## Al₂BaSiSe₆ in P1
GGA-PBEsol results
elastic-constant Debye temperature T_D: 208.4 K

## CaLiN in Pnma
GGA-PBEsol results
atomic volume: 14 Å^3/atom

## Ni₂Ge₃O₈ in C2/m
r²SCAN+rVV10 results
remark: doubtful
harmonic average of the effective mass of holes over crystal directions: 1.844 m0

## Pd₂SrP₄ in I4/mmm
mBEEF results
remark: doubtful: it includes the strain energy of another functional's geometry
ΔH_f: -0.7 eV atom⁻¹

## Ir₅Ta in Cmmm, biaxial ε_∥ = -0.75%, (001) plane
HSE06 results
computed VBM–CBM gap: 0.0 eV

## AuCd-type PtMo, biaxial ε_∥ = -2.4%, (010) plane
MS-PBEl results
atomic volume: 14 Å^3/atom

## VZn3 in Pm-3m
HSE06 results
D(E) averaged from about 0.2 eV below to about 0.2 eV above E_F: 0.396 states/eV per atom
avg. Fermi velocity v_F: 4.593 10⁵ m/s

## YSbO3 in R3m, at 1.5 GPa
LDA results
computed smallest direct gap: 3.576 eV

## Ag₃ZrY₂ in P3̄m1
GGA-PBEsol results
C33: 132.9 GPa
C44: 17.98 GPa
ħω_p (directional average): 3.903 eV
ħω_p,ab: 4.009 eV
c-axis Drude plasma frequency: 3.681 eV
directionally averaged resistivity–mean free path product: 11.05 10⁻¹⁶ Ω m²

## GeSi₃C₆ in Cm, under 15 GPa pressure
r²SCAN+SOC results
D(E) averaged from about 0.2 eV below to about 0.2 eV above E_F: 0.137 states/eV per atom

## KMg4Bi3 in P4/mmm
PET-MAD-S 1.6+D3(BJ) (machine-learned potential) results
B_0: 23 GPa

## Al₂PtIr in Cmme, lattice fixed to that of IrCuAl₂
BEEF-vdW results
computed VBM–CBM gap: 0.0 eV

## RbC₂O₂ in C2/m, lattice fixed to that of CsC₂O₂
GGA-PBEsol results
remark: without LO-TO splitting
top zone-centre optical mode: 1764 cm-1

## Zr4RhGe in I422
r²SCAN results
D(E) averaged from about 0.2 eV below to about 0.2 eV above E_F: 0.927 states/eV per atom
ħω_p (directional average): 2.745 eV
c-axis Drude plasma frequency: 4.053 eV
directionally averaged resistivity–mean free path product: 20.27 10⁻¹⁶ Ω m²
in-plane ρλ product: 37.56 10⁻¹⁶ Ω m²
ρ × λ parallel to the c axis: 10.55 10⁻¹⁶ Ω m²

## LiCsTeBr₄Cl₂ in C2
GGA-PBEsol results
ΔH_f: -1.2 eV atom⁻¹

## InWTi₂ in P4/mmm
optB86b-vdW results
ΔH_f: -0.2 eV atom⁻¹

## SnSrSeO₆ in P312, lattice fixed to that of CaSnSeO₆
r²SCAN results
ε_s: 9

## Ba₄AsBr₂Cl₃ in Imm2
optB86b-vdW results
remark: doubtful
harmonic average of the effective mass of holes over crystal directions: 0.863 m0

## SrHfSi2O7 in Cmcm
r²SCAN results
density: 5.065 g cm⁻³
average nearest-neighbor distance ⟨d_NN⟩: 1.731 Å
a-axis lattice constant: 5.476 Å
cell length b: 14.44 Å
lattice parameter c: 7.202 Å
mean radius of the first coordination shell around the hafnium site: 1.838 Å

## MgGa2Se3Te in P1, -0.75% uniaxial strain along [010]
SevenNet-0+D3(BJ) (machine-learned potential) results
energy difference ΔE with respect to the unstrained lattice: 0.125 meV/atom
uniaxial stress (tension positive): -0.203 GPa

## Hf₃GeSn₂ in P3m1, lattice fixed to that of Pb₃GeSn₂
HSE06 results
computed VBM–CBM gap: 0.0 eV

## Nb₂CSb in R3̄m
GGA-PBEsol results
computed VBM–CBM gap: 0.0 eV

## Al₃GaSc₂N₆ in P3m1
N12 results
ΔH_f: -1.1 eV atom⁻¹

## TlRbGe₂Cl₆ in R3
GGA-PBEsol results
remark: without LO-TO splitting
top zone-centre optical mode: 283 cm-1

## CuHf₂H₂ in I4/mmm, lattice fixed to that of Hf₂PdH₂
r²SCAN results
D(E) averaged from about 0.2 eV below to about 0.2 eV above E_F: 0.606 states/eV per atom
ħω_p (directional average): 4.220 eV
ħω_p,ab: 4.266 eV
c-axis Drude plasma frequency: 4.127 eV
directionally averaged resistivity–mean free path product: 10.63 10⁻¹⁶ Ω m²
in-plane ρλ product: 9.950 10⁻¹⁶ Ω m²

## tetragonal ZrO₂
r²SCAN+D3(BJ) results
minimum optical phonon frequency ω_min at the Γ point (imaginary modes negative): 114.2 cm-1
mean electronic dielectric constant ε_∞: 5.086
directionally averaged long-wavelength refractive index: 2.255
n_e − n_o: -0.124
measured: electronic permittivity 4.9 (tetragonal, orientation average); ZrO2 (baddeleyite, P21/c): size of the birefringence 0.07 (single crystal, at 589 nm); ZrO2 (tetragonal, P42/nmc): refractive index 2.05 (film, visible region, approximate)

## Sc2SbAsO6 in R3m, -1.6% biaxial strain in the (10-10) plane
LDA results
computed smallest direct gap: 3.934 eV

## AlAu2Cu9 in P-3m1
HSE06 results
B_0: 132 GPa

## In₂PdAu in Pm
SevenNet-0 (machine-learned potential) results
remark: doubtful
VRH shear modulus G: 10.56 GPa
VRH Young's modulus: 30.22 GPa
Poisson's ratio (Hill): 0.430
longitudinal wave speed c_L in a polycrystal: 2.818 km/s
transverse acoustic velocity v_T in polycrystalline form: 0.984 km/s
elastic-constant Debye temperature T_D: 122.1 K

## Cd4SeTe3 in P-4m2
LDA results
ΔH_f: -0.4 eV atom⁻¹

## AgCuLaGe₂ in I4̄m2
MVS results
D(E) averaged from about 0.2 eV below to about 0.2 eV above E_F: 0.254 states/eV per atom

## Sr3CaS2O2 in P4/mmm
DD-RSH-CAM results
computed VBM–CBM gap: 4.5 eV